Computed values

OH-covered a-InGaZnO4 with 6.9 OH nm⁻², reaction O-H* + O-AlMe2* → (O)2AlMe* + CH4 (later ligand exchange; following O-H* + AlMe3 → O-AlMe2* + CH4; the grafted Al is bonded to one O and one OH of the surface), 1.16 nm² cell / r2SCAN+rVV10 (remark: one patch of a glass that a learned potential made) / transition-state interatomic distance of the H–C bond made in the reaction: 1.32 Å / transition-state interatomic distance of the Al–O bond made in the reaction: 2.83 Å / d(O–H) at the TS (bond cleaved): 1.33 Å / d(Al–C) at the TS (bond cleaved): 2.11 Å / lower bound on the TS imaginary frequency: 938 1/cm
the reaction AlCl3* → AlCl2* + Cl* on Ir(111) / harmonic transition-state theory on RPBE//rev-vdW-DF2 / log10(kf/s⁻¹) at 200 °C: 8.8 / log10(kf/s⁻¹) at 300 °C: 9.5 / log10(kf/s⁻¹) at 400 °C: 10.0 / log10 of the reverse rate constant in s⁻¹ at 300 °C, per site at unit coverages: 9.8 / log10 of the probability of reaction per surface impingement from the gas at 300 °C: -0.6